Computed values

Q: What does rev-vdW-DF2//r2SCAN+rVV10 give for the reaction F(g) → F(surface) on TiN(100) surface carrying 16.8 adsorbed fluorine atoms per nm², with no adsorbates beforehand (0.71 nm² cell) (remark: not checked against measurements; a rebuilt layer, which a real surface needn't reach; the slab may be too thin)?
A: The mean reaction energy (from zero up to this coverage) is -4.86 eV.

Q: What does r2SCAN+rVV10 give for the reaction HF(g) → HF(surface, split or whole) on β-Si3N4(0001) slab functionalized with F (6.0 nm⁻²) and NH (6.0 nm⁻²), with HF subsequently adsorbed at 1.3 nm⁻² (1.50 nm² cell) (remark: not checked against measurements; a rebuilt layer, which a real surface needn't reach)?
A: The mean reaction energy (from zero up to this coverage) is -0.95 eV and the mean reaction energy (from 0.7 per nm² up to this coverage) is -1.52 eV.

Q: What does RPA@PBEsol//r2SCAN+rVV10 give for the reaction HF(g) → HF(surface, split or whole) on initially bare Si0.5Ge0.5(100), with buckled dimers (p(2×2)), after adsorbing 0.8 HF per nm² (1.23 nm² cell) (remark: r2SCAN+rVV10 missed its lab check on metals; one random arrangement of the alloy)?
A: The mean reaction energy (from zero up to this coverage) is -2.45 eV.

Task: estimate the HSE06//r2SCAN+rVV10 result for the reaction H(g) → H(surface) on Si(110), with one H on each top Si atom, after adsorbing 1.6 H per nm² (1.25 nm² cell) (remark: r2SCAN+rVV10 missed its lab check on metals; a rebuilt layer, which a real surface needn't reach).
Answer: mean reaction energy (from zero up to this coverage) -2.05 eV

Task: estimate the RPBE//r2SCAN+rVV10 result for the reaction O(surface) + Br2(g) → 2 Br(surface) + 1/2 O2(g) on initially bare wurtzite ZnO(10-10) after substituting 2 Br for each of 1.5 O per nm² (1.34 nm² cell) (remark: not checked against measurements).
Answer: mean reaction energy (from zero up to this coverage) -0.64 eV

Q: What does HSE06//r2SCAN+rVV10 give for the reaction HF(g) → HF(surface, split or whole) on initially clean AlN(10-10) with 1.1 adsorbed HF molecules per nm² (0.93 nm² cell) (remark: not checked against measurements)?
A: The mean reaction energy (from zero up to this coverage) is -3.47 eV.

Q: What does RPBE//r2SCAN+rVV10 give for the reaction O(surface) + H2S(g) → S(surface) + H2O(g) on initially bare bixbyite In2O3(111), after replacing 5.1 O per nm² by S (1.78 nm² cell) (remark: not checked against measurements)?
A: The mean reaction energy (from zero up to this coverage) is -0.85 eV and the mean reaction energy (from 3.4 per nm² up to this coverage) is -0.54 eV.

Task: estimate the r2SCAN+rVV10 result for the reaction 1/2 Br2(g) → Br(surface) on initially bare Ir(111), after adsorbing 1.3 Br per nm² (0.76 nm² cell) (remark: this method missed its lab check).
Answer: mean reaction energy (from zero up to this coverage) -2.11 eV

Q: What does rev-vdW-DF2//r2SCAN+rVV10 give for the reaction O(surface) + 2 HCl(g) → 2 Cl(surface) + H2O(g) on low-quartz SiO2(0001), initially bare with surface Si-O-Si linkages, after 3.5 O per square nanometer are each substituted with 2 Cl (1.44 nm² cell) (remark: not checked against measurements; a rebuilt layer, which a real surface needn't reach)?
A: The mean reaction energy (from zero up to this coverage) is 0.00 eV and the mean reaction energy (from 2.8 per nm² up to this coverage) is -0.55 eV.

Task: estimate the RPBE//r2SCAN+rVV10 result for the reaction HF(g) → HF(surface, split or whole) on rearranged form of bare monoclinic HfO2(001), after adsorbing 8.5 HF per nm² (1.05 nm² cell) (remark: not checked against measurements; a rebuilt layer, which a real surface needn't reach).
Answer: mean reaction energy (from zero up to this coverage) -1.18 eV and mean reaction energy (from 5.7 per nm² up to this coverage) -0.72 eV

Task: estimate the RPBE//r2SCAN+rVV10 result for the reaction 1/2 Cl2(g) → Cl(surface) on aluminum (111) surface, bare before adsorption, with 4.8 × 10¹⁴ Cl atoms/cm² adsorbed (0.83 nm² cell) (remark: r2SCAN+rVV10 missed its lab check; a rebuilt layer, which a real surface needn't reach).
Answer: mean reaction energy (from zero up to this coverage) -1.89 eV and mean reaction energy (from 3.6 per nm² up to this coverage) -2.19 eV

Task: estimate the r2SCAN+rVV10 result for the reaction Cl(g) → Cl(surface) on Cl/c-TaN(100) (cubic phase) with 2.6 Cl atoms nm⁻² adsorbed on the originally clean surface (0.77 nm² cell) (remark: not checked against measurements; the starting surface has a lower form).
Answer: mean reaction energy (from zero up to this coverage) -4.39 eV

Task: estimate the RPBE//r2SCAN+rVV10 result for the reaction O(surface) + 2 HF(g) → 2 F(surface) + H2O(g) on reconstructed fluorinated monoclinic ZrO2(-111) surface bearing F, after replacement of 1.5 O atoms per nm² with 2 F each (1.33 nm² cell) (remark: not checked against measurements; a rebuilt layer, which a real surface needn't reach).
Answer: mean reaction energy (from zero up to this coverage) -1.36 eV and mean reaction energy (from 0.8 per nm² up to this coverage) -2.35 eV

Task: estimate the RPBE//r2SCAN+rVV10 result for the reaction OH(surface) + 1/2 Br2(g) → Br(surface) + 1/2 O2(g) + 1/2 H2(g) on hydroxylated β-Ga2O3(010) (initially 5.8 terminal and 5.8 bridging OH/nm²) with 11.6 OH/nm² replaced by Br (1.37 nm² cell) (remark: not checked against measurements; a rebuilt layer, which a real surface needn't reach).
Answer: mean reaction energy (from zero up to this coverage) 1.75 eV

Q: What does RPBE//r2SCAN+rVV10 give for the reaction H2O(g) → O(surface) + H2(g) on ruthenium (0001) surface, bare before adsorption, with 23.8 × 10¹⁴ O atoms/cm² adsorbed (0.76 nm² cell) (remark: r2SCAN+rVV10 missed its lab check; a rebuilt layer, which a real surface needn't reach; r2SCAN+rVV10's magnetism here may be an artefact)?
A: The mean reaction energy (from zero up to this coverage) is 1.10 eV.

Task: estimate the r2SCAN+rVV10 result for the reaction OH(surface) + HF(g) → F(surface) + H2O(g) on hydroxylated rutile SnO2(110), with 4.7 terminal OH and 4.7 bridging OH per nm², after replacing 4.7 OH per nm² by F (1.29 nm² cell) (remark: not checked against measurements; sensitive to the slab's thickness).
Answer: mean reaction energy (from zero up to this coverage) -0.23 eV and mean reaction energy (from 2.3 per nm² up to this coverage) -0.23 eV